Simulation summary

Hf3ZrC4 (Pm-3m) by PET-OMAD-S (machine-learned potential) => transverse elastic wave velocity in the polycrystal 3.674 km s⁻¹, Debye temperature from elastic wave velocities 523.4 K
ordered Sc0.875In0.125N (I4/mmm) by PBEsol => C44 160.0 GPa, ν_VRH 0.206, longitudinal sound speed in the polycrystalline material 9.100 km s⁻¹, transverse elastic wave velocity in the polycrystal 5.535 km s⁻¹, Debye temperature from elastic wave velocities 810.6 K
LiNbO3-type MgTiO3 (R3c), -1.5% uniaxial strain along [0001] by r2SCAN => average strain perpendicular to the loading direction 0.334 %
Pt3Si (C2/m) by HSE06 => mean atomic volume 14.7 Å3/atom
WHfVC3 (P-3m1) by PET-OMAD-S (machine-learned potential) => mean atomic volume 10.3 Å3/atom
InMg2SbO6 (R3) by PBEsol => electron effective mass m* 0.30 mₑ
CdZnSn2O6 (R3) by MACE-MPA-0 (machine-learned potential) => C44 17.72 GPa, ν_VRH 0.374, longitudinal sound speed in the polycrystalline material 5.127 km s⁻¹, transverse elastic wave velocity in the polycrystal 2.302 km s⁻¹, Debye temperature from elastic wave velocities 331.7 K
AgIn2Sb (Cm) by PET-OMAD-S (machine-learned potential) => frequency of the lowest Γ-point optical mode (negative values denote imaginary frequencies) 21.92 1/cm